Simulation summary

compound, space group, case, method, remark, result
β-silicon nitride, -, "O–Hf complex (O(N)–Hf(Si)), charge 0, spin 1/2, on the N site with 3 Si at a mean 1.73 Å, about Cs symmetry, nucleus: Si with 4 N at 1.68 to 1.76 Å, 2.95 Å from the atom with the most spin, mean of 2 alike", PBEsol on HSE06 geometries, this charge is never the stable one, net spin on the atom (in its Voronoi cell) 0.073 electrons
cubic yttria, "Ia-3, no. 206", "N–N complex (N(O)–N(O)), charge +3, spin 1/2, about C1 symmetry, nucleus: Y with 5 O at 2.13 to 2.29 Å and 1 N at 2.58 Å, 2.58 Å from the atom with the most spin", r2SCAN on HSE06 geometries, -, net spin on the atom (in its Voronoi cell) 0.015 electrons
wurtzite AlN, P63mc, "Si on Al's site next to Zn on Al's site, charge +1, spin 1/2, about C1 symmetry, nucleus: Si with 4 N at 1.74 to 1.79 Å, part of the defect, 3.76 Å from the atom with the most spin", PBEsol on HSE06 geometries, -, net spin on the atom (in its Voronoi cell) 0.000 electrons
monoclinic HfO2, P21/c, "Nb on Hf's site next to a vacancy of O, charge +2, spin 1/2, on the O site with 3 Hf at a mean 2.08 Å, about C1 symmetry, nucleus: Hf with 6 O at 2.02 to 2.21 Å, 3.47 Å from the atom with the most spin", DD-PBE0 on HSE06 geometries, -, net spin on the atom (in its Voronoi cell) 0.109 electrons
monoclinic zirconium dioxide, "P21/c, no. 14", "La–Cl complex (La(Zr)–Cl(O)), charge +1, spin 1/2, on the O site with 3 Zr at a mean 2.09 Å, about C1 symmetry, nucleus: Cl with 2 O at 2.35 to 2.68 Å, 3 Zr at 2.49 to 2.97 Å and 1 La at 2.84 Å, part of the defect, 2.35 Å from the atom with the most spin", r2SCAN on HSE06 geometries, this charge is never the stable one, net spin on the atom (in its Voronoi cell) 0.157 electrons
HZO (HfZrO4), "Pc, no. 7", "W–Ga complex (W(Hf)–Ga(Hf)), polar orthorhombic phase, Hf and Zr in alternate (001) planes, charge -2, spin 3/2, about C1 symmetry, nucleus: Zr with 7 O at 2.04 to 2.25 Å, 3.43 Å from the atom with the most spin", r2SCAN on HSE06 geometries, -, net spin on the atom (in its Voronoi cell) 0.011 electrons
4H-silicon carbide, -, "substitutional vanadium impurity at the Si site paired with a substitutional Mg impurity at the Si site, 4H polytype, charge -2, spin 1/2, on the quasi-cubic site of Si and the quasi-cubic site of Si, about C1 symmetry, nucleus: V with 4 C at 1.85 to 2.01 Å, part of the defect and with the most spin", DFT-HSE06, -, net spin on the atom (in its Voronoi cell) 1.037 electrons; net s spin on the atom (in its PAW sphere) 0.009 electrons; net p spin on the atom (in its PAW sphere) 0.002 electrons; net d spin on the atom (in its PAW sphere) 1.008 electrons
indium(III) phosphide (InP), -, "P–C complex (P(In)–C(P)), charge 0, spin 1/2, about Cs symmetry, nucleus: P with 4 In at 2.56 to 2.57 Å, 4.33 Å from the atom with the most spin", r2SCAN on HSE06 geometries, -, net spin on the atom (in its Voronoi cell) 0.030 electrons